compound & case & method & remark & result \\
\hline
wurtzite AlN with 8.33% Mg and 8.33% Ge on the cation sublattice & unstressed, disorder represented by a single Al40Mg4Ge4N48 quasirandom cell & r²SCAN+rVV10 & - & average Born effective charge of Al perpendicular to the c axis 2.54 e; mean Z*33 of Al (3 ∥ c) 2.69 e; average Born effective charge of Mg perpendicular to the c axis 1.81 e; mean Z*33 of Mg (3 ∥ c) 1.97 e; average Born effective charge of Ge perpendicular to the c axis 3.03 e; mean Z*33 of Ge (3 ∥ c) 3.17 e \\
wurtzite AlN & stress-free & r²SCAN+rVV10 & - & average Born effective charge of Al perpendicular to the c axis 2.53 e; mean Z*33 of Al (3 ∥ c) 2.68 e; average Born effective charge of N perpendicular to the c axis -2.53 e; mean Z*33 of N (3 ∥ c) -2.68 e \\
wurtzite AlN with 4.17% Sr and 4.17% Ti on the cation sublattice & unstressed, disorder represented by a single Al44Sr2Ti2N48 quasirandom cell & r²SCAN+rVV10 & - & average Born effective charge of Al perpendicular to the c axis 2.57 e; mean Z*33 of Al (3 ∥ c) 2.72 e; average Born effective charge of Sr perpendicular to the c axis 2.33 e; mean Z*33 of Sr (3 ∥ c) 2.30 e; average Born effective charge of Ti perpendicular to the c axis 3.27 e; mean Z*33 of Ti (3 ∥ c) 3.78 e \\
wurtzite Al0.67Sc0.33N with Be on 8.33% of the cation sites and O on 8.33% of the anion sites & stress-free, one quasi-random Al28Sc16Be4N44O4 cell & r²SCAN+rVV10 & - & average Born effective charge of Al perpendicular to the c axis 2.62 e; mean Z*33 of Al (3 ∥ c) 2.74 e; average Born effective charge of Sc perpendicular to the c axis 3.02 e; mean Z*33 of Sc (3 ∥ c) 3.34 e; average Born effective charge of Be perpendicular to the c axis 1.85 e; mean Z*33 of Be (3 ∥ c) 1.90 e \\
La-substituted wurtzite Al0.83Sc0.17N (16.7% cation-site substitution) & unstressed, disorder represented by a single Al32Sc8La8N48 quasirandom cell & r²SCAN+rVV10 & - & average Born effective charge of Al perpendicular to the c axis 2.64 e; mean Z*33 of Al (3 ∥ c) 2.73 e; average Born effective charge of La perpendicular to the c axis 3.85 e; mean Z*33 of La (3 ∥ c) 3.82 e; average Born effective charge of Sc perpendicular to the c axis 3.19 e; mean Z*33 of Sc (3 ∥ c) 3.35 e \\
tetragonal (P42/nmc) HfO2 with Al on 12.5% of the cation sites, Ce on 6.25% of the cation sites and compensating vacancies on 3.12% of the O sites & stress-free, one quasi-random Hf26Al4Ce2O62 cell & r²SCAN+rVV10 & the tetragonal cell is distorted, and is tetragonal only on average & mean Born dynamical charge of Al 3.12 e; mean Born dynamical charge of Hf 5.13 e; mean Born dynamical charge of Ce 5.30 e; mean Born dynamical charge of O -2.53 e \\
polar orthorhombic (Pca21) ZrO2 with Al on 3.12% of the cation sites, Sc on 3.12% of the cation sites and compensating vacancies on 1.56% of the O sites & stress-free, one quasi-random Zr30AlScO63 cell & r²SCAN+rVV10 & - & mean Born dynamical charge of Al 3.34 e; mean Born dynamical charge of Zr 5.34 e; mean Born dynamical charge of Sc 4.02 e; mean Born dynamical charge of O -2.66 e \\
wurtzite Al0.75Sc0.25N with Y on 8.33% of the cation sites & (0001) film at -2% biaxial strain, one quasi-random Al32Sc12Y4N48 cell & r²SCAN+rVV10 & - & average Born effective charge of Al perpendicular to the c axis 2.62 e; mean Z*33 of Al (3 ∥ c) 2.72 e; average Born effective charge of Y perpendicular to the c axis 3.24 e; mean Z*33 of Y (3 ∥ c) 3.31 e; average Born effective charge of Sc perpendicular to the c axis 3.04 e; mean Z*33 of Sc (3 ∥ c) 3.22 e \\
wurtzite AlN with 16.7% B and 16.7% Lu on the cation sublattice & unstressed, disorder represented by a single Al32B8Lu8N48 quasirandom cell & r²SCAN+rVV10 & - & average Born effective charge of Al perpendicular to the c axis 2.62 e; mean Z*33 of Al (3 ∥ c) 2.76 e; average Born effective charge of B perpendicular to the c axis 2.33 e; mean Z*33 of B (3 ∥ c) 2.46 e; average Born effective charge of Lu perpendicular to the c axis 3.02 e; mean Z*33 of Lu (3 ∥ c) 3.21 e \\
In-substituted wurtzite AlN (16.7% cation-site substitution) & film orientation (0001), 0% biaxial strain, Al40In8N48 simulation cell, one quasi-random structure & r²SCAN+rVV10 & - & average Born effective charge of Al perpendicular to the c axis 2.56 e; mean Z*33 of Al (3 ∥ c) 2.69 e; average Born effective charge of In perpendicular to the c axis 2.64 e; mean Z*33 of In (3 ∥ c) 2.88 e; average Born effective charge of N perpendicular to the c axis -2.57 e; mean Z*33 of N (3 ∥ c) -2.72 e \\
Gd-substituted wurtzite AlN (8.33% cation-site substitution) & film orientation (0001), 0% biaxial strain, Al44Gd4N48 simulation cell, one quasi-random structure & r²SCAN+rVV10 & - & average Born effective charge of Al perpendicular to the c axis 2.56 e; mean Z*33 of Al (3 ∥ c) 2.71 e; average Born effective charge of Gd perpendicular to the c axis 3.18 e; mean Z*33 of Gd (3 ∥ c) 3.34 e; average Born effective charge of N perpendicular to the c axis -2.61 e; mean Z*33 of N (3 ∥ c) -2.76 e \\
wurtzite AlN with 12.5% Li and 25% Si on the cation sublattice & unstressed, disorder represented by a single Al30Si12Li6N48 quasirandom cell & r²SCAN+rVV10 & - & average Born effective charge of Al perpendicular to the c axis 2.56 e; mean Z*33 of Al (3 ∥ c) 2.72 e; average Born effective charge of Li perpendicular to the c axis 0.87 e; mean Z*33 of Li (3 ∥ c) 0.97 e; average Born effective charge of Si perpendicular to the c axis 3.13 e; mean Z*33 of Si (3 ∥ c) 3.20 e \\
wurtzite AlN doped with Sc (25% of all cation sites), with the dopants restricted to alternating c-planes & no applied stress or strain, modeled with an Al36Sc12N48 cell & r²SCAN+rVV10 & - & average Born effective charge of Al perpendicular to the c axis 2.60 e; mean Z*33 of Al (3 ∥ c) 2.73 e; average Born effective charge of Sc perpendicular to the c axis 3.09 e; mean Z*33 of Sc (3 ∥ c) 3.09 e; average Born effective charge of N perpendicular to the c axis -2.72 e; mean Z*33 of N (3 ∥ c) -2.82 e \\
Y-substituted wurtzite AlN (50% cation-site substitution) & unstressed, disorder represented by a single Al24Y24N48 quasirandom cell & r²SCAN+rVV10 & - & average Born effective charge of Al perpendicular to the c axis 2.65 e; mean Z*33 of Al (3 ∥ c) 2.73 e; average Born effective charge of Y perpendicular to the c axis 3.16 e; mean Z*33 of Y (3 ∥ c) 3.39 e; average Born effective charge of N perpendicular to the c axis -2.90 e; mean Z*33 of N (3 ∥ c) -3.06 e \\
wurtzite Al0.67Sc0.33N with 2.08% Ca and 2.08% Si on the cation sublattice & unstressed, disorder represented by a single Al30Sc16SiCaN48 quasirandom cell & r²SCAN+rVV10 & - & average Born effective charge of Al perpendicular to the c axis 2.64 e; mean Z*33 of Al (3 ∥ c) 2.76 e; average Born effective charge of Sc perpendicular to the c axis 2.98 e; mean Z*33 of Sc (3 ∥ c) 3.26 e; average Born effective charge of Ca perpendicular to the c axis 2.18 e; mean Z*33 of Ca (3 ∥ c) 2.08 e \\
wurtzite AlN with B on 4.17% of the cation sites & (0001) film at 0% biaxial strain, one quasi-random Al46B2N48 cell & r²SCAN+rVV10 & - & average Born effective charge of Al perpendicular to the c axis 2.53 e; mean Z*33 of Al (3 ∥ c) 2.69 e; average Born effective charge of B perpendicular to the c axis 2.39 e; mean Z*33 of B (3 ∥ c) 2.33 e; average Born effective charge of N perpendicular to the c axis -2.52 e; mean Z*33 of N (3 ∥ c) -2.68 e \\
Nd-substituted wurtzite AlN (25% cation-site substitution) & unstressed, disorder represented by a single Al36Nd12N48 quasirandom cell & r²SCAN+rVV10 & - & average Born effective charge of Al perpendicular to the c axis 2.64 e; mean Z*33 of Al (3 ∥ c) 2.72 e; average Born effective charge of Nd perpendicular to the c axis 3.47 e; mean Z*33 of Nd (3 ∥ c) 3.61 e; average Born effective charge of N perpendicular to the c axis -2.85 e; mean Z*33 of N (3 ∥ c) -2.95 e \\
Al-substituted HfO2 in the tetragonal P42/nmc structure (6.25% of cation sites, filled layer by layer in adjacent planes normal to the polar phase's c axis) with charge-balancing vacancies on 1.56% of the O sublattice & no applied stress or strain, modeled with a Hf30Al2O63 cell & r²SCAN+rVV10 & the tetragonal cell is distorted, and is tetragonal only on average & mean Born dynamical charge of Al 3.12 e; mean Born dynamical charge of Hf 5.17 e; mean Born dynamical charge of O -2.56 e \\
Al,Sc-codoped t-Hf0.5Zr0.5O2 (P42/nmc) with 3.12% Al and 3.12% Sc on the cation sublattice and 1.56% of O sites vacant for charge compensation & unstressed, disorder represented by a single Hf15Zr15AlScO63 quasirandom cell & r²SCAN+rVV10 & the tetragonal cell is distorted, and is tetragonal only on average & mean Born dynamical charge of Al 3.21 e; mean Born dynamical charge of Hf 5.21 e; mean Born dynamical charge of Zr 5.36 e; mean Born dynamical charge of Sc 3.91 e; mean Born dynamical charge of O -2.63 e \\
tetragonal (P42/nmc) ZrO2 with Al on 3.12% of the cation sites and Ta on 3.12% of the cation sites & stress-free, one quasi-random Zr30AlTaO64 cell & r²SCAN+rVV10 & - & mean Born dynamical charge of Al 3.26 e; mean Born dynamical charge of Zr 5.43 e; mean Born dynamical charge of Ta 6.33 e; mean Born dynamical charge of O -2.69 e \\
Y-substituted wurtzite AlN (16.7% cation-site substitution) & film orientation (0001), 0% biaxial strain, Al40Y8N48 simulation cell, one quasi-random structure & r²SCAN+rVV10 & - & average Born effective charge of Al perpendicular to the c axis 2.57 e; mean Z*33 of Al (3 ∥ c) 2.70 e; average Born effective charge of Y perpendicular to the c axis 3.21 e; mean Z*33 of Y (3 ∥ c) 3.41 e; average Born effective charge of N perpendicular to the c axis -2.68 e; mean Z*33 of N (3 ∥ c) -2.82 e \\
wurtzite Al0.67Sc0.33N with 8.33% Zn and 8.33% Hf on the cation sublattice & unstressed, disorder represented by a single Al24Sc16Hf4Zn4N48 quasirandom cell & r²SCAN+rVV10 & - & average Born effective charge of Al perpendicular to the c axis 2.69 e; mean Z*33 of Al (3 ∥ c) 2.79 e; average Born effective charge of Sc perpendicular to the c axis 3.03 e; mean Z*33 of Sc (3 ∥ c) 3.34 e; average Born effective charge of Hf perpendicular to the c axis 3.61 e; mean Z*33 of Hf (3 ∥ c) 4.38 e \\
wurtzite Al0.75Sc0.25N with Ga on 25% of the cation sites & stress-free, one quasi-random Al24Sc12Ga12N48 cell & r²SCAN+rVV10 & - & average Born effective charge of Al perpendicular to the c axis 2.61 e; mean Z*33 of Al (3 ∥ c) 2.72 e; average Born effective charge of Ga perpendicular to the c axis 2.66 e; mean Z*33 of Ga (3 ∥ c) 2.79 e; average Born effective charge of Sc perpendicular to the c axis 3.01 e; mean Z*33 of Sc (3 ∥ c) 3.26 e \\
Gd-substituted wurtzite Al0.67Sc0.33N (12.5% cation-site substitution) & unstressed, disorder represented by a single Al26Sc16Gd6N48 quasirandom cell & r²SCAN+rVV10 & - & average Born effective charge of Al perpendicular to the c axis 2.69 e; mean Z*33 of Al (3 ∥ c) 2.74 e; average Born effective charge of Sc perpendicular to the c axis 3.04 e; mean Z*33 of Sc (3 ∥ c) 3.34 e; average Born effective charge of Gd perpendicular to the c axis 3.17 e; mean Z*33 of Gd (3 ∥ c) 3.43 e \\